First-principles data

tetragonal MgNbGa2 (#123), Zn_{Mg} center, 1 in 8 by r²SCAN -> electronic DOS in a window of about ±0.4 eV centered on the Fermi energy 0.476 states/eV per atom
tetragonal MgLa2Sn8 (#123), V_{Sn}⁰ center (site 2 of 3), 33-atom cell by GGA-PBEsol -> electronic DOS in a window of about ±0.4 eV centered on the Fermi energy 0.557 states/eV per atom
Ni5Cu (P-6m2) by PBEsol+DMFT -> max. long-lived d moment (PM state) 0.328 μB, instantaneous d-shell moment (maximum over sites) 1.039 μB, quasiparticle mass renormalization 2.250
La3AgO6 (P2/m), (110) surface, 6.4 Å film by GGA-PBEsol -> electron affinity 4.06 eV
hexagonal Ba4SrGaAl5 (#187), V_{Ba}⁰ center (14-fold site), 33-atom cell by BEEF-vdW -> electronic DOS in a window of about ±0.4 eV centered on the Fermi energy 0.738 states/eV per atom
monoclinic Cu2ZnSiO4 (#12) by r²SCAN -> lattice parameter a 11.36 Å, b-axis lattice constant 2.815 Å, c 5.222 Å
rhombohedral VIn2AlO6 (#146), Mn_{V} center, 1 in 4 by r²SCAN -> total spin moment per cell 10 μB, largest single-site spin moment (m_max) 4.057 μB
orthorhombic ordered AlP0.5As0.5 (#21), Sn_{As} center (site 2 of 2), 1 in 18 by GGA-PBEsol (remark: doubtful: the moment doesn't fit the electron count, so bands are partly filled on this k-mesh) -> total spin moment per cell 0.779 μB, largest single-site spin moment (m_max) 0.128 μB
tetragonal Hf3Al2 (#136), (100) face, 3.7 Å film by r²SCAN -> work function φ 3.98 eV
BeZn3S4 (P-43m) by r²SCAN -> lattice parameter a 5.259 Å
hexagonal LaCuGa (#189) by GGA-PBEsol -> lowest optical phonon frequency at Γ (imaginary shown as negative) 75.55 1/cm
trigonal MgH6Cu3O6Cl2 (#164), F_{O} center, 1 in 18 by GGA-PBEsol -> total spin moment per cell 8 μB, largest single-site spin moment (m_max) 0.630 μB